Computed values

* AlGaNP (P3m1), -1.2% uniaxial strain along [11-20]: PET-OMat-S (machine-learned potential) lowest zone-center optical phonon frequency (negative if imaginary) 110.4 1/cm
* GeHfO₈Sn₂ (Cmm2): r²SCAN lattice parameter along the a axis 6.622 angstrom, unit-cell parameter b 6.660 angstrom, lattice constant c 6.258 angstrom, calculated density 7.420 g/cm^3, mean distance to the closest neighbouring atom 1.970 angstrom
* Re3N (P-6m2), +3% biaxial strain in the (11-20) plane, other dimensions held: GGA-PBEsol (remark: doubtful: the k-mesh, or the interpolation on it, may be too coarse) electronic DOS in a window of about ±0.2 eV centered on the Fermi energy 0.485 states/eV per atom, average band velocity magnitude at E_F 5.573 10⁵ m/s
* FeTe (Cmcm), on the lattice of VTe: WC calculated energy band gap 0.00 eV
* AlInSb₂ (P4̄m2), +3% shear strain between [001] and [110]: DFT-LDA hole effective mass m_h* harmonically averaged over directions 0.094 m₀, E_strain 2.891 meV/atom, τ 0.994 GPa
* CoNi2Si6 (Immm), -1% uniaxial strain along [010]: GGA-PBEsol calculated energy band gap 0.00 eV
* SnGeO4 (P21/c): GGA-PBE (remark: doubtful) static dielectric constant 16.1
* FePt2 (I4/mmm): GGA-PBEsol magnetic moment per atom 1.19 μB/atom
* CoNi4Si10 (R-3m): MACE-MPA-0 (machine-learned potential) lowest zone-center optical phonon frequency (negative if imaginary) 58.29 1/cm
* CSi5 (P31m): PET-OMat-S (machine-learned potential) lowest zone-center optical phonon frequency (negative if imaginary) 134.5 1/cm
* AlO₄Ta (C2/c), +0.75% biaxial strain in the (001) plane: GGA-PBEsol calculated smallest valence-to-conduction band gap at the same k-point 3.322 eV
* CuHf₂Ni (Amm2), +0.5% biaxial strain in the (001) plane: GGA-PBEsol electronic DOS in a window of about ±0.2 eV centered on the Fermi energy 0.969 states/eV per atom, average band velocity magnitude at E_F 2.227 10⁵ m/s, E_strain 0.355 meV/atom
* B2 AlCo (Pm3̄m): BLYP electronic DOS in a window of about ±0.2 eV centered on the Fermi energy 0.404 states/eV per atom, average band velocity magnitude at E_F 2.974 10⁵ m/s
* BaGeNi (Pnma): GGA-PBE maximum atom-resolved spin moment 0.000 Bohr magnetons
* hexagonal AlO₃Y (P6₃/mmc), +4.5% biaxial strain in the (11-20) plane: GGA-PBE calculated smallest valence-to-conduction band gap at the same k-point 3.532 eV
* tetradymite-type Sb₂SeTe₂, +3% biaxial strain in the (0001) plane, other dimensions held: MACE-MPA-0+D3(BJ) (machine-learned potential) lowest zone-center optical phonon frequency (negative if imaginary) 49.42 1/cm